Formula	Space group	System	Functional	Remark	Result	experiment
ordered FeS0.25Te0.75	No. 107	pressurized to 12 GPa	r2SCAN+rVV10	-	density of states within about 0.2 eV of the Fermi energy 0.459 states/eV per atom; near-EF spin polarization 21.49 %; largest single-site spin moment (m_max) 2.219 μB	-
ordered GaTe0.5S0.5	No. 166	(10-10) biaxial strain, ε = +0.5%	GGA-PBEsol	-	density of states within about 0.2 eV of the Fermi energy 0.419 states/eV per atom; average Fermi velocity 8.511 10⁵ m/s; strain energy per atom 0.289 meV per atom; average in-plane normal stress (+ tensile, − compressive) 0.512 GPa	-
ordered Hf0.5Ti0.5Si2	No. 38	(001) biaxial strain, ε = -3%	GGA-PBE	-	density of states within about 0.2 eV of the Fermi energy 0.236 states/eV per atom; strain energy per atom 28.39 meV per atom; average in-plane normal stress (+ tensile, − compressive) -10.29 GPa	-
Al2Cu	P4/mmm	-	PBE+D3(BJ)	-	density of states within about 0.2 eV of the Fermi energy 0.301 states/eV per atom; average Fermi velocity 10.64 10⁵ m/s	-
HfW2MoN4	P-6m2	+1.5% uniaxial strain along [0001], other dimensions held	GGA-PBEsol	-	density of states within about 0.2 eV of the Fermi energy 0.379 states/eV per atom; strain energy per atom 4.817 meV per atom; longitudinal stress in uniaxial tension (+) or compression (−) 10.37 GPa	-
Hf5TaC4	P-3m1	-	r²SCAN	doubtful: the k-mesh, or the interpolation on it, may be too coarse	density of states within about 0.2 eV of the Fermi energy 0.353 states/eV per atom	-
WNb2CN2	No. 187	-	SCAN	-	density of states within about 0.2 eV of the Fermi energy 0.243 states/eV per atom	-
SiAl2	I4/mmm	-	DFT-LDA	-	density of states within about 0.2 eV of the Fermi energy 0.411 states/eV per atom	-
B2 CoFe	No. 221	-	DFT-LDA	-	density of states within about 0.2 eV of the Fermi energy 0.963 states/eV per atom; near-EF spin polarization -65.15 %; largest single-site spin moment (m_max) 2.630 μB	ordered moment 2.8 μB (for Fe, ordered alloy, approximate, neutron diffraction and magnetization)
CeIr5	No. 191	pressurized to 20 GPa	r²SCAN	-	density of states within about 0.2 eV of the Fermi energy 1.031 states/eV per atom	-
1T-platinum(IV) selenide	No. 164	under biaxial strain of +2.4% in the (0001) plane, other dimensions fixed	PBE+D3(BJ)	-	density of states within about 0.2 eV of the Fermi energy 0.258 states/eV per atom; strain energy per atom 16.34 meV per atom; average in-plane normal stress (+ tensile, − compressive) 5.443 GPa	-
PdHg2Zn	No. 25	(001) biaxial strain, ε = +3%	optB88-vdW	-	density of states within about 0.2 eV of the Fermi energy 0.340 states/eV per atom; average in-plane normal stress (+ tensile, − compressive) 1.048 GPa	-
Ba2TiRuO6	P4/mmm	-3% biaxial strain in the (001) plane	WC	-	density of states within about 0.2 eV of the Fermi energy 0.334 states/eV per atom; largest single-site spin moment (m_max) 0.001 μB	-
Ge2PbC3	No. 156	-	r2SCAN+D3(BJ)	-	density of states within about 0.2 eV of the Fermi energy 0.167 states/eV per atom	-
Co2MoVP4	P-6m2	-	GGA-PBE	-	density of states within about 0.2 eV of the Fermi energy 0.433 states/eV per atom	-
TiSnS2Se2	-	freestanding sheet	GGA-PBE	-	density of states within about 0.2 eV of the Fermi energy 0.170 states/eV per atom	-
Nb2ZrTi2N5	No. 8	at the lattice parameters of Hf2ZrTi2N5	GGA-PBE	-	density of states within about 0.2 eV of the Fermi energy 0.424 states/eV per atom	-
PbSiGe2	No. 156	[1-100] axis strained uniaxially by -1.6%	RPBE	doubtful: the k-mesh, or the interpolation on it, may be too coarse	density of states within about 0.2 eV of the Fermi energy 0.133 states/eV per atom	-
La2ScTiO6	No. 225	-	revPBE	-	density of states within about 0.2 eV of the Fermi energy 0.469 states/eV per atom	-
body-centered cubic tantalum metal	-	(110) biaxial strain, ε = +1.5%	r²SCAN	-	density of states within about 0.2 eV of the Fermi energy 1.310 states/eV per atom; average Fermi velocity 5.962 10⁵ m/s; average in-plane normal stress (+ tensile, − compressive) 3.687 GPa	-
Zn3Au3GaSb	R3m	-	GGA-PBEsol	-	density of states within about 0.2 eV of the Fermi energy 0.302 states/eV per atom	-
lanthanum hexaboride (LaB6)	No. 221	-	GGA-PBEsol	-	density of states within about 0.2 eV of the Fermi energy 0.130 states/eV per atom; Voigt–Reuss–Hill shear modulus 134.7 GPa; Young's modulus (Voigt–Reuss–Hill average) 323.6 GPa; C11 489.5 GPa; C12 26.02 GPa; C44 92.14 GPa	Young's modulus 479 GPa (CaB6 type), C11 474 GPa (single crystal, 200 K, ultrasonic), C12 18 GPa (single crystal, 200 K, ultrasonic), C44 90.1 GPa (single crystal, 300 K, sound velocity)
NbWCN	Pmma	-3% biaxial strain in the (001) plane	GGA-PBE	-	density of states within about 0.2 eV of the Fermi energy 0.223 states/eV per atom; strain energy per atom 43.69 meV per atom; average in-plane normal stress (+ tensile, − compressive) -23.15 GPa	-
CuTaSe3	No. 38	-	GGA-PBE	-	density of states within about 0.2 eV of the Fermi energy 0.487 states/eV per atom	-
hafnium(IV) telluride (HfTe2)	No. 164	(0001) biaxial strain, ε = +1%	DFT-LDA	-	density of states within about 0.2 eV of the Fermi energy 0.295 states/eV per atom; average Fermi velocity 4.869 10⁵ m/s	-
Pt2PdNiSi4	No. 6	-	SCAN	-	density of states within about 0.2 eV of the Fermi energy 0.282 states/eV per atom	-
LuBiTi2O6	P4/mmm	-	r²SCAN	-	density of states within about 0.2 eV of the Fermi energy 0.617 states/eV per atom	-
SrSc2PbO6	No. 123	pressurized to 2 GPa	revTPSS	-	density of states within about 0.2 eV of the Fermi energy 0.948 states/eV per atom	-
YSi3	No. 221	pressurized to 10 GPa	GGA-PBE	doubtful	density of states within about 0.2 eV of the Fermi energy 0.456 states/eV per atom	-
PdPb4	No. 68	[010] axis strained uniaxially by +1%	GGA-PBE	doubtful	density of states within about 0.2 eV of the Fermi energy 0.507 states/eV per atom	-
L12-ordered CuPt3	-	-	GGA-PBEsol	-	density of states within about 0.2 eV of the Fermi energy 0.803 states/eV per atom	-
beta-hafnium metal	-	-	LDA (VWN)	-	density of states within about 0.2 eV of the Fermi energy 1.873 states/eV per atom	-